We ran r2SCAN on S diffusion along the Σ9 (114)[1-10] symmetric tilt grain boundary in fcc Rh (remark: this method missed its lab check) and found that its energy of the substitutional S above the most stable state of S there is 0.00 eV, its energy of the pair of substitutional S and a vacancy on Rh sites above the most stable state of S there is 0.74 eV and its energy of the S interstitial or interstitialcy above the most stable state of S there is 0.04 eV.